Computed values

zinc-blende GaAs, Ga vacancy, charge 0, spin 3/2, about C3v symmetry, nucleus: As with 3 Ga at 2.45 to 2.46 Å, 3.85 Å from the atom with the most spin, mean of 3 alike by r2SCAN on HSE06 geometries (remark: rough, as it's sensitive to the k-mesh) => quadrupole coupling eQVzz/h of ⁷⁵As 38.4 MHz
α-quartz SiO₂, Si vacancy complexed with an As atom occupying a Si lattice site, charge 0, spin 1/2, about C1 symmetry, nucleus: As with 4 O at 1.60 to 1.73 Å, part of the defect, 3.85 Å from the atom with the most spin by PBEsol on HSE06 geometries => quadrupole coupling eQVzz/h of ⁷⁵As -109 MHz, net spin on the atom (in its Voronoi cell) 0.000 electrons
4H-SiC, C interstitial complexed with an As atom occupying a Si lattice site, 4H polytype, charge 0, spin 1/2, on the hexagonal site of Si, about Cs symmetry, nucleus: As with 4 C at 1.77 to 1.93 Å, part of the defect, 1.77 Å from the atom with the most spin by PBEsol on HSE06 geometries => quadrupole coupling eQVzz/h of ⁷⁵As -101 MHz, net spin on the atom (in its Voronoi cell) 0.021 electrons